Mn₂CoPdSb₂ (R3m, #160) by PET-OMat-S (machine-learned potential) → lowest q = 0 optical phonon frequency ν_opt (minus sign if imaginary) 80.16 cm-1
W₃MoSe₈ (P6̄m2, #187) by rVV10 → calculated Eg^dir 1.142 eV
příbramite (copper antimony diselenide) (Pnma, #62) by PBE+D3(BJ) → theoretical density 6.197 g/cm3, avg. NN distance rNN 2.446 Å, length of lattice vector a 6.314 Å, lattice constant b 3.967 Å, lattice parameter c 14.69 Å, average distance from the Se site to the atoms in its nearest-neighbour shell 2.440 Å
orthorhombic silicon disulfide (Ibam, #72) by PBE+D3(BJ) → electron effective mass 0.90 m0
Na₄SSe (P4/mmm, #123), (001) biaxial strain, ε = +2% by r²SCAN+D3(BJ) → electron effective mass 0.29 m0
NbRuSb (F4̄3m, #216), cell parameters taken from NbCoSb by MACE-MPA-0 (machine-learned potential) (remark: without LO-TO splitting) → ω_max(Γ) 274 cm-1
FeAl (Pm-3m), +2.4% biaxial strain in the (001) plane, other dimensions held by PBE → lowest q = 0 optical phonon frequency ν_opt (minus sign if imaginary) 315.6 cm-1
ZrTaCoSi₂ (I4̄m2, #119), (001) biaxial strain, ε = -2% by PBEsol → density of states within about 0.2 eV of the Fermi energy 0.748 states/eV per atom, spin polarization near the Fermi level 3.42 %, max. atomic spin moment ms 1.075 Bohr magnetons
HfW₂Ta₃N₆ (Pmm2, #25) by MACE-MPA-0 (machine-learned potential) → atomic volume 10.9 A^3/atom
MnFe₃ (P2/m, #10) by PW91 → net magnetization 1.82 Bohr magnetons per atom
MgHg₅S₃Se₃ (Pm, #6) by LAK (remark: doubtful: it includes the strain energy of another functional's geometry) → E_form -0.27 eV per atom
GaAlBN3 (Cm) by MACE-MPA-0 (machine-learned potential) (remark: doubtful: it includes the strain energy of another functional's geometry) → E_form -0.56 eV per atom
GaSbSTe₂ (R3m, #160) by PBEsol → E_form -0.05 eV per atom
MnFe₄ (I4/mmm, #139), (001) biaxial strain, ε = -2% by PBE (remark: doubtful) → net magnetization 0.68 Bohr magnetons per atom
Mn₂P₂S₃Se₃ (R3, #146) by PBE (remark: doubtful: it includes the strain energy of another functional's geometry) → E_form -0.31 eV per atom
Sn5MgO6 (P4mm), +1.6% biaxial strain in the (001) plane by PBE+D3(BJ) → directional harmonic mean hole mass ⟨1/mh*⟩⁻¹ 1.540 m0, E_strain 4.257 meV/atom, mean biaxial stress (tension positive) 2.532 GPa
CaPbTi₂O₆ (P4mm, #99), ε_[110] = +0.75%, uniaxial by PBE (remark: doubtful) → electron effective mass 0.91 m0
MgSO4 (Cmcm), -1.5% biaxial strain in the (001) plane, other dimensions held by LAK → directional harmonic mean hole mass ⟨1/mh*⟩⁻¹ 2.003 m0
Sr₃WO₆ (tristrontium tungstate) (R3̄, #148) by rSCAN (remark: doubtful: it includes the strain energy of another functional's geometry) → E_form -2.97 eV per atom
YAlGa₂N₄ (I4̄, #82), ε_[001] = -1.6%, uniaxial by optB88-vdW → directional harmonic mean hole mass ⟨1/mh*⟩⁻¹ 1.701 m0
TiTaAl₆ (Cmmm, #65) by PW91 → calculated energy gap 0.00 eV
PdCuSn₈ (C222, #21) by LDA (remark: doubtful: it includes the strain energy of another functional's geometry) → E_form -0.11 eV per atom
GdCuGa₂ (Cmmm, #65) by PET-OMat-S (machine-learned potential) → atomic volume 19.1 A^3/atom
Pb₃ZrTi₂O₉ (Cmm2, #35), at 2.5 GPa by PBE → length of lattice vector a 5.606 Å, theoretical density 7.770 g/cm3, avg. NN distance rNN 2.025 Å, maximum first-shell Zr–neighbour separation r_max 2.094 Å